Computed values

gaseous TiCp(OMe)3, name: (cyclopentadienyl)trimethoxotitanium by G0W0@ωB97X-D3(BJ)//ωB97X-D3(BJ) (remark: not checked against measurements) → binding energy of occupied level 13 (counted from the highest, with levels of like energy grouped) 15.2 eV, binding energy of occupied level 14 (counted from the highest, with levels of like energy grouped) 15.3 eV, binding energy of occupied level 15 (counted from the highest, with levels of like energy grouped) 17.8 eV, binding energy of occupied level 16 (counted from the highest, with levels of like energy grouped) 18.3 eV, binding energy of occupied level 17 (counted from the highest, with levels of like energy grouped) 21.5 eV, binding energy of occupied level 18 (counted from the highest, with levels of like energy grouped) 22.8 eV
purple gold (AuAl$_{2}$) (Fm$\bar{3}$m), unsupported 1.49-nm-thick nanosheet with (110) faces, made, 7 atomic layers by PBEsol on rescaled r2SCAN geometries → density of states at the Fermi level 0.354 states/(eV atom)